crystal	case	theory	remark	result
2H-WSe2 (P63/mmc) with Sb on 1% of the Se sites (3.2×10²⁰ cm⁻³)	bulk layered crystal, periodic array of neutral dopants, at the undoped r2SCAN+rVV10 lattice, no spin-orbit coupling	LAK on r2SCAN+rVV10 geometries	the same calculation in HSE06 missed its lab check; the sampled k-points may miss some valleys	free-hole optical mass m<sub>opt</sub> 0.883 m₀; intraband plasma frequency 0.709 eV
freestanding HfO<sub>2</sub> membrane with (001) faces and 6 cation layers, derived from the monoclinic P21/c polymorph	2 Lu_Hf and 1 V_O in a bare 2×1 cell of 53 Å², dopants in the first subsurface cation layer	r2SCAN+rVV10	not checked against measurements; includes a move of the O vacancy to the surface	mean effective coordination number (ECoN) of Lu 6.15; average nearest-neighbor bond length of Lu 2.199 angstrom; average Bader charge on the lutetium atoms 2.10 e; d<sub>min</sub>(Lu–Lu) 3.33 angstrom; shortest Lu–V_O distance 3.85 angstrom; mean change in the vectors of bonds distant from the dopant sites 0.02 angstrom